First-principles data

arsenic dangling bond with two Ga and one In back-bond neighbors near the interface between Al2O3 and In0.5Ga0.5As(110), 1.0 Å into the In0.5Ga0.5As from interface 1, the upper (110) face of In0.5Ga0.5As against Al2O3, total charge 0, reaction: among the atoms of As• + HCl, a step that breaks As-Ga, Al-O, Al-O, Al-O, Al-Cl and O-H and forms As-Cl, Ga-O, Al-O, Al-H, O-Al, Al-O and Al-H
functional: RPBE
remark: one path at one site in one model; may include a change elsewhere in the stack; the reactants have a lower arrangement; not checked against measurements
energy of the initial state with respect to the neutral dangling bond plus free HCl: 1.52 eV